Calculations on Zn2PbBi (space group No. 6) with PBEsol+D3 (remark: doubtful: it includes the strain energy of another functional's geometry) yield an E_f of 0.15 eV/atom.